{"compound": "Na2 Nb1 O6 Ta1", "space_group": "R-3, no. 148", "method": "DFT (PBEsol)", "E_f [eV per atom]": -2.7}
{"compound": "PtPd3Si4", "space_group": "Pm", "method": "DFT-LDA", "remark": "doubtful: it includes the strain energy of another functional's geometry", "E_f [eV per atom]": -0.6}
{"compound": "Fe2SnGe", "space_group": "P-6m2", "method": "MACE-MPA-0 (machine-learned potential)", "E_f [eV per atom]": 0.0}
{"compound": "Cd1 Mg1 O6 Zn4", "space_group": "R3, no. 146", "method": "WC", "E_f [eV per atom]": -1.7}
{"compound": "Al1 Ga1 In2 O6", "space_group": "R3, no. 146", "method": "WC", "remark": "doubtful: it includes the strain energy of another functional's geometry", "E_f [eV per atom]": -2.0}
{"compound": "SiSn", "space_group": "F-43m", "method": "SCAN", "remark": "doubtful: it includes the strain energy of another functional's geometry", "E_f [eV per atom]": 0.2}
{"compound": "Ba1 Mn2 O6 Sr1", "space_group": "P-6m2, no. 187", "system": "ferromagnetic", "method": "DFT (PBE)", "E_f [eV per atom]": -2.2}
{"compound": "Cu3 Sn1", "space_group": "P63/mmc, no. 194", "method": "PBE+rVV10L", "E_f [eV per atom]": 0.0, "measured": "Cu3 Sn1 (ε): formation enthalpy = -30 kJ/mol"}
{"compound": "B2 In1 P3", "space_group": "Imm2, no. 44", "method": "DFT (PBEsol)", "E_f [eV per atom]": -0.1}
{"compound": "Sr2TiMnO6", "space_group": "P4/mmm", "method": "DFT (PBEsol)", "E_f [eV per atom]": -2.8}
{"compound": "C1 O4 Ti1", "space_group": "Pmn21, no. 31", "method": "DFT (PBE)", "E_f [eV per atom]": -1.5}
{"compound": "LiRhPtBi", "space_group": "F-43m", "method": "DFT (PBE)", "remark": "doubtful: it includes the strain energy of another functional's geometry", "E_f [eV per atom]": -0.2}
{"compound": "Ge1 O8 Si1 Sn4", "space_group": "P3m1, no. 156", "method": "RPBE", "remark": "doubtful: it includes the strain energy of another functional's geometry", "E_f [eV per atom]": -1.2}
{"compound": "Al2 S1 Se1", "space_group": "R3m, no. 160", "method": "PET-OMAD-S+D3(BJ) (machine-learned potential)", "E_f [eV per atom]": -0.7}
{"compound": "CsLiTa2O6", "space_group": "Pmm2", "method": "LAK", "remark": "doubtful: it includes the strain energy of another functional's geometry", "E_f [eV per atom]": -2.9}
{"compound": "tetragonal neodymium vanadate", "method": "PBE+U", "E_f [eV per atom]": -3.2}